First-principles data

Formula; Symmetry; Theory; Result
Sr2Pd3PtIn4; No. 115; DFT-r2SCAN; "R(450 nm) 50 %; R(550 nm) 69 %; R(633 nm) 71 %; R(650 nm) 72 %"
Y2HfTaN4; P2/m; DFT-r2SCAN; "N_4d(E_F) of Y in states/(eV·Y atom) 0.28; N_5d(E_F) of Hf in states/(eV·Hf atom) 0.38; N_5d(E_F) of Ta in states/(eV·Ta atom) 0.80; N_2p(E_F) of N in states/(eV·N atom) 0.093"
CuGe2Se4; No. 111; r2SCAN+rVV10; "optical absorption per unit volume of a small spherical particle in water between 400 and 700 nm 11 μm²/μm³; optical absorption per unit volume of a small spherical particle in water between 700 and 1350 nm 11 μm²/μm³"
Na2Bi2US6; No. 12; r2SCAN+rVV10 shifted to the HSE06 gap; "index of refraction at 589 nm for light polarized perpendicular to the ab-plane 2.40; refractive index n along [010] at λ = 589 nm 2.69; refractive index n along [100] at λ = 589 nm 2.75"